Calculated properties

compound	symmetry	case	functional	remark	result
Cd4SnS5	I4/mmm	neutral Cd vacancy (site 2 of 2), 50-atom cell	BEEF-vdW	-	density of states within about 0.4 eV of the Fermi level 0.127 states/eV per atom
Cs1 Cu3 O2	P3̄m1, #164	-	HSE06	-	calculated widest gap near the Fermi level 2.888 eV; calculated gap between filled and empty levels 2.888 eV
Ca1 Cu1 O2	P4/mmm, #123	palladium-on-copper substitution (Pd_Cu), 1 in 8	PBEsol	-	density of states within about 0.4 eV of the Fermi level 0.282 states/eV per atom
δ-Al₃Ni₂	-	-	r2SCAN	-	density of states within about 0.4 eV of the Fermi level 0.268 states/eV per atom
Al3 Ga1 Sb4	Cm, #8	-	LDA	-	calculated band gap 0.42 eV
SrCaNI	R-3m	-	HISS	-	calculated band gap 3.60 eV
SrBeAsH	P3m1	(11-20) surface, 7.9 Å film	PBEsol+D3(BJ)	-	electron affinity 2.88 eV
Br6 Hg1 Rb1 Sc1	P312, #149	-	PBEsol	-	calculated widest gap near the Fermi level 2.020 eV; calculated gap between filled and empty levels 2.020 eV
Mg5Ag4Zn	P4/mmm	(101) surface, 9.8 Å film	HSE06	-	calculated band gap 0.00 eV
Hf1 Sb1 Sc1	P4/nmm, #129	neutral scandium self-interstitial (Scᵢ), 24-atom cell	HSE06	-	density of states within about 0.4 eV of the Fermi level 0.636 states/eV per atom
Ge1 Te2 Y3	P3̄m1, #164	-	PET-OMAD-S (machine-learned potential)	without LO-TO splitting	highest zone-center phonon 192 cm⁻¹
NiAu4Cu5	P4/mmm	-	PBEsol	-	bulk modulus 176 GPa